Simulation summary

With optB88-vdW//r2SCAN+rVV10, we obtain for MoOF4 adsorbed on a full inhibitor layer of acetylacetone (enol) (bound by Hacac + NH2* → C5H7O2* + NH3; 3.4 per nm²), less one molecule per cell, on a-Si3N4 surface bearing 4.3 NH2 groups and 4.3 NH groups per nm² (cell footprint 1.16 nm²) (remark: not checked against measurements; one patch of a glass that a learned potential made; the slab has a lower form) a non-dissociative adsorption energy (negative if bound) of -1.27 eV.
With PBEsol ΔSCF on r2SCAN+rVV10 geometries, we obtain for a surface O atom (bonded to Si, and to Hf of the adsorbate; 0.3 Å below the adsorbate-free surface's top heavy atom) beside the adsorbed product of the step O-HfCl3* + H2Se → O-HfCl2(SeH)* + HCl (earlier: HfCl4 binds at O-H and loses Cl as HCl) on silanol-terminated SiO2 (α-cristobalite, (101) face) with 4.9 single ≡Si–OH sites per nm² (surface coverage 0.61 nm⁻²) (remark: its lab check passed, but had no case like this; the product may have lower forms) an O 1s core-level binding energy (CLBE, from the surface's pre-adsorption vacuum level, aligned to one measured peak) of 537.18 eV and an O 1s core-level shift with respect to the substrate line of -0.77 eV.
With rev-vdW-DF2//r2SCAN+rVV10, we obtain for the reaction Ga* + F* + Al(CH3)3(g) → Ga(CH3)* + AlF(CH3)2(g) at the added Ga atom (originally bonded to 6 F) on GaF3(01-12) plus one GaF3 unit (simulation cell with a 2.01 nm² cross-section parallel to the surface) (remark: not checked against measurements) a ligand uptake energy (negative = exothermic) of -1.74 eV.
Calculations on a Fe–B defect pair (Fe_i–B_Si) in silicon (charge 0, spin 3/2, about C3v symmetry, nucleus: Si with 4 Si at 2.36 to 2.47 Å and 1 Fe at 2.41 Å, 2.41 Å from the atom with the most spin, mean of 3 alike) with r2SCAN on HSE06 geometries yield a spin-up minus spin-down electron count in the atom's Voronoi cell of 0.077 electrons.